First-principles data

When Sc3ZnO in Pm-3m is calculated with vdW-DF3-opt2, the density of states N(E) averaged over approximately EF ± 0.4 eV is 0.499 states/eV per atom.
We ran HSE06 on Ca3LaPt8 in Cm and found that its density of states N(E) averaged over approximately EF ± 0.4 eV is 0.505 states/eV per atom.
We ran HSE06 on neutral V_H in Ti3SnH in Pm-3m (supercell of 35 atoms) and found that its density of states N(E) averaged over approximately EF ± 0.4 eV is 0.702 states/eV per atom.
When Ti_Pt in L1₁-ordered PtCu (1 of 16 replaced) is calculated with GGA-PBEsol, the density of states N(E) averaged over approximately EF ± 0.4 eV is 0.539 states/eV per atom.
We ran HSE06 on tungsten hemiboride (W2B) in I4/mcm and found that its density of states N(E) averaged over approximately EF ± 0.4 eV is 0.413 states/eV per atom.
We ran HSEsol on Cd_In in Ti3Ir4In in P4/mmm (1 of 4 replaced) and found that its density of states N(E) averaged over approximately EF ± 0.4 eV is 0.376 states/eV per atom.
When Mo3Al2C in P4132 is calculated with r²SCAN+SOC, the density of states N(E) averaged over approximately EF ± 0.4 eV is 0.628 states/eV per atom.
We ran HSE06 on SrPdP in P213 and found that its density of states N(E) averaged over approximately EF ± 0.4 eV is 0.304 states/eV per atom.
We ran LDA on neutral P_i in CaMgCu2P2 in P-3m1 (supercell of 24 atoms) and found that its density of states N(E) averaged over approximately EF ± 0.4 eV is 0.252 states/eV per atom.
When Cr4Ga in I4/m is calculated with GGA-PBEsol, the density of states N(E) averaged over approximately EF ± 0.4 eV is 0.691 states/eV per atom.
We ran r²SCAN+rVV10 on MnGaAl in Amm2 and found that its density of states N(E) averaged over approximately EF ± 0.4 eV is 0.437 states/eV per atom, its spin polarisation of the electronic states near the Fermi level is -18.11 % and its largest atomic spin magnetic moment is 2.373 Bohr magnetons.
When In substituting for Sc (next to 3 Sb, 2 Sc and 3 Te) in Sc10Sb3Te3 in P-62m (1 in 20) is calculated with mBEEF, the density of states N(E) averaged over approximately EF ± 0.4 eV is 0.739 states/eV per atom.
We ran HSE06 on Pd_Au in CaY2Au2CuIn3 in Cm (1 of 6 replaced) and found that its density of states N(E) averaged over approximately EF ± 0.4 eV is 0.413 states/eV per atom.
When Bi_Sb in enargite-type Cu3SbS4 (1 of 4 replaced) is calculated with r²SCAN-L, the density of states N(E) averaged over approximately EF ± 0.4 eV is 0.432 states/eV per atom.
We ran HSE06 on Hf_Sc (next to 12 Co, 1 Sc and 3 Zr) in Sc3ZrCo8 in R3m (1 of 9 replaced) and found that its density of states N(E) averaged over approximately EF ± 0.4 eV is 0.745 states/eV per atom.
We ran HSE03 on neutral V_Sn (14-fold site) in martensitic NbCo2Sn (supercell of 32 atoms) and found that its density of states N(E) averaged over approximately EF ± 0.4 eV is 0.230 states/eV per atom, its spin polarisation of the electronic states near the Fermi level is 53.79 %, its net spin magnetisation per cell is 20.09 Bohr magnetons and its largest atomic spin magnetic moment is 1.653 Bohr magnetons.
When HfZrTa4 in F-43m is calculated with HSE06, the density of states N(E) averaged over approximately EF ± 0.4 eV is 1.602 states/eV per atom.
We ran MS0 on TiNb2C in Pmn21 and found that its density of states N(E) averaged over approximately EF ± 0.4 eV is 0.603 states/eV per atom.
When Ba3ScBi2O9 in P-3m1 is calculated with SCAN, the density of states N(E) averaged over approximately EF ± 0.4 eV is 0.100 states/eV per atom.
When a neutral Sn vacancy in ScPdSn in P-62c (36-atom cell) is calculated with GGA-PBEsol, the density of states N(E) averaged over approximately EF ± 0.4 eV is 0.497 states/eV per atom.
When Pb substituting for Ta in Ti3Ta2C4 in C2/m (1 in 6) is calculated with HSE06, the density of states N(E) averaged over approximately EF ± 0.4 eV is 0.247 states/eV per atom.
We ran HSE06 on neutral Zn_Ge (site 1 of 3) in Sr2Zn3SnGe4 in P-4m2 (supercell of 30 atoms) and found that its density of states N(E) averaged over approximately EF ± 0.4 eV is 0.230 states/eV per atom.
When ScHf6N8 in Fm-3m is calculated with HISS (remark: doubtful), the density of states N(E) averaged over approximately EF ± 0.4 eV is 0.140 states/eV per atom.
When Ti6ZnBi in Pm-3 is calculated with GGA-PBEsol, the density of states N(E) averaged over approximately EF ± 0.4 eV is 1.374 states/eV per atom.
When SrIr2Si2 in I4/mmm is calculated with r²SCAN+SOC, the density of states N(E) averaged over approximately EF ± 0.4 eV is 0.263 states/eV per atom.
When TiMo3S5Se3 in Cm is calculated with GFN1-xTB (tight binding) (remark: doubtful: it relaxed to a cell whose proportions differ from the given one's by over 8%), the density of states N(E) averaged over approximately EF ± 0.4 eV is 0.455 states/eV per atom.
We ran LDA on Zr5AlPb2 in I4/mcm and found that its density of states N(E) averaged over approximately EF ± 0.4 eV is 0.997 states/eV per atom.
We ran HSEsol on HfFeAl5 in P4/mmm and found that its density of states N(E) averaged over approximately EF ± 0.4 eV is 0.289 states/eV per atom.
When ZrNbW4Cr2N4 in I4mm is calculated with OFR2, the density of states N(E) averaged over approximately EF ± 0.4 eV is 0.359 states/eV per atom.
We ran vdW-DF-cx on TiNb5Al2C4 in P3m1 and found that its density of states N(E) averaged over approximately EF ± 0.4 eV is 0.322 states/eV per atom.
We ran GGA-PBEsol on Hf3Zr5O4 in Imm2 and found that its density of states N(E) averaged over approximately EF ± 0.4 eV is 0.519 states/eV per atom, its highest Gamma-point phonon wavenumber of the calculated cell is 521.9 cm⁻¹ and its alloy formation enthalpy from the P42/mnm parent compounds Zr2O and Hf2O is -0.153 meV/atom.
We ran HSE03 on C_N (site 4 of 4) in Zr3Ti4N7 in R-3m (14.3% C substitution) and found that its density of states N(E) averaged over approximately EF ± 0.4 eV is 0.307 states/eV per atom.